Simulation summary

LDA run on NiNbP2 (No. 194) finished: average DOS within approximately ±0.2 eV of the Fermi level = 0.398 states/eV per atom
PBEsol run on full-Heusler MnCo2Ge, uniaxial strain ε = +0.8% along [111] finished: average DOS within approximately ±0.2 eV of the Fermi level = 0.319 states/eV per atom, Fermi velocity averaged over the Fermi surface = 5.076 10⁵ m/s, spin polarization around the Fermi energy = 97.24 %, maximum local spin moment = 2.991 Bohr magnetons, E_strained − E_unstrained = 0.786 meV atom⁻¹, uniaxial stress (+ tensile, − compressive) = 2.746 GPa [experiment: unstrained MnCo2Ge (L21, Fm-3m): ordered moment = 3.6 μB (for Mn)]
HSE06 run on TiZn2Si (No. 123), -1% (001) biaxial strain finished: average DOS within approximately ±0.2 eV of the Fermi level = 0.211 states/eV per atom, Fermi velocity averaged over the Fermi surface = 8.352 10⁵ m/s, E_strained − E_unstrained = 2.633 meV atom⁻¹, direction-averaged in-plane stress σip (positive for tension) = -3.011 GPa
HISS run on LaAuZn2Sn (No. 107) finished: average DOS within approximately ±0.2 eV of the Fermi level = 0.338 states/eV per atom
HSE06 run on Ta2AlC MAX phase (No. 194), -2.4% (10-10) biaxial strain finished: average DOS within approximately ±0.2 eV of the Fermi level = 0.269 states/eV per atom, E_strained − E_unstrained = 21.48 meV atom⁻¹, direction-averaged in-plane stress σip (positive for tension) = -10.65 GPa
WC run on Ta3Ti2CN4 (No. 187), in the Ta3V2CN4 lattice finished: average DOS within approximately ±0.2 eV of the Fermi level = 0.524 states/eV per atom, maximum local spin moment = 0.000 Bohr magnetons
r2SCAN+rVV10 run on Sc2MnAuC (No. 123), at a pressure of 4 GPa (remark: not the ground state) finished: average DOS within approximately ±0.2 eV of the Fermi level = 0.425 states/eV per atom, spin polarization around the Fermi energy = 12.26 %, maximum local spin moment = 3.145 Bohr magnetons
PBEsol run on Ba2CaNbSe6 (C2/m) finished: average DOS within approximately ±0.2 eV of the Fermi level = 0.280 states/eV per atom, Hill shear modulus = 18.04 GPa, VRH Young's modulus = 47.95 GPa, Poisson's ratio (Voigt–Reuss–Hill average) = 0.329, longitudinal sound velocity vl (polycrystalline) = 3.670 km s⁻¹, polycrystalline shear wave velocity = 1.853 km s⁻¹
PBEsol run on SrPdAuSi2 (No. 119), uniaxial strain ε = +1.2% along [110] finished: average DOS within approximately ±0.2 eV of the Fermi level = 0.445 states/eV per atom, E_strained − E_unstrained = 0.603 meV atom⁻¹, uniaxial stress (+ tensile, − compressive) = 0.911 GPa
HSE12 run on LaNi4Sn (No. 65) finished: average DOS within approximately ±0.2 eV of the Fermi level = 0.434 states/eV per atom
WC run on IrB (Pnma) finished: average DOS within approximately ±0.2 eV of the Fermi level = 0.118 states/eV per atom
optPBE-vdW run on CaRu2SiGe (I4mm), on the lattice of CaCo2SiGe finished: average DOS within approximately ±0.2 eV of the Fermi level = 0.679 states/eV per atom
r2SCAN+D3(BJ)-ATM run on Pd7Al (No. 225) finished: average DOS within approximately ±0.2 eV of the Fermi level = 1.256 states/eV per atom
LDA run on Cs2ZnF5 (No. 123), +1% (001) biaxial strain (remark: doubtful: the average over energy may be far from the value at the Fermi level itself, and can even change the other way) finished: average DOS within approximately ±0.2 eV of the Fermi level = 0.889 states/eV per atom
HSE06+D3(BJ) run on Ti3Se2S4 (No. 12), at a pressure of 4 GPa finished: average DOS within approximately ±0.2 eV of the Fermi level = 0.089 states/eV per atom
LDA run on B2 NiMn (No. 221) finished: average DOS within approximately ±0.2 eV of the Fermi level = 0.855 states/eV per atom, Fermi velocity averaged over the Fermi surface = 3.128 10⁵ m/s, spin polarization around the Fermi energy = -59.70 %, maximum local spin moment = 3.352 Bohr magnetons
PBEsol+SOC run on W3Co (No. 223) finished: average DOS within approximately ±0.2 eV of the Fermi level = 1.191 states/eV per atom, maximum local spin moment = 0.873 Bohr magnetons, magnitude of the largest atomic orbital magnetic moment = 0.136 Bohr magnetons
r2SCAN run on Ta4WN5 (No. 187) finished: average DOS within approximately ±0.2 eV of the Fermi level = 0.225 states/eV per atom
HSE06 run on CuGeP2 (No. 122), ε_biax = +2% in the (001) plane, all other strains zero finished: average DOS within approximately ±0.2 eV of the Fermi level = 0.441 states/eV per atom, E_strained − E_unstrained = 8.029 meV atom⁻¹, direction-averaged in-plane stress σip (positive for tension) = 3.347 GPa
mBEEF run on MgHfZnGa (Pmmm) finished: average DOS within approximately ±0.2 eV of the Fermi level = 0.335 states/eV per atom, Fermi velocity averaged over the Fermi surface = 6.486 10⁵ m/s
LDA run on Mg3Ga (No. 139) finished: average DOS within approximately ±0.2 eV of the Fermi level = 0.398 states/eV per atom, Fermi velocity averaged over the Fermi surface = 10.25 10⁵ m/s
r2SCAN+SOC run on Pt3AuZn4 (No. 123) finished: average DOS within approximately ±0.2 eV of the Fermi level = 0.245 states/eV per atom
PBEsol run on ScTiFe4 (F-43m) (remark: doubtful) finished: average DOS within approximately ±0.2 eV of the Fermi level = 0.895 states/eV per atom, spin polarization around the Fermi energy = 12.30 %, maximum local spin moment = 1.676 Bohr magnetons
PBEsol run on Pd2NiSi6 (No. 164) finished: average DOS within approximately ±0.2 eV of the Fermi level = 0.330 states/eV per atom
HSE06 run on Pt, uniaxial strain ε = +2% along [111] finished: average DOS within approximately ±0.2 eV of the Fermi level = 1.343 states/eV per atom, Fermi velocity averaged over the Fermi surface = 5.251 10⁵ m/s
r2SCAN run on ordered Sn0.375Si0.125Ge0.5 (No. 8) finished: average DOS within approximately ±0.2 eV of the Fermi level = 0.067 states/eV per atom
PBEsol+SOC run on WSnS2Se2 (No. 164), in the VSnS2Se2 lattice finished: average DOS within approximately ±0.2 eV of the Fermi level = 0.256 states/eV per atom
BEEF-vdW run on TiVTaS6 (P3m1) (remark: doubtful: it relaxed to a cell whose proportions differ from the given one's by over 8%) finished: average DOS within approximately ±0.2 eV of the Fermi level = 0.403 states/eV per atom, spin polarization around the Fermi energy = 32.27 %, maximum local spin moment = 1.124 Bohr magnetons
vdW-DF-cx run on Pt2Te (P63/mmc), +4.5% uniaxial strain along [1-100] finished: average DOS within approximately ±0.2 eV of the Fermi level = 0.511 states/eV per atom
r2SCAN run on IrCu8 (I4/mmm) finished: average DOS within approximately ±0.2 eV of the Fermi level = 0.430 states/eV per atom
r2SCAN+rVV10 run on La3FeGe (P4mm), on the lattice of La3FeSn finished: average DOS within approximately ±0.2 eV of the Fermi level = 0.493 states/eV per atom
SCAN+rVV10 run on V3MoSi2Ge2 (No. 25), in the Ti3MoSi2Ge2 lattice finished: average DOS within approximately ±0.2 eV of the Fermi level = 0.836 states/eV per atom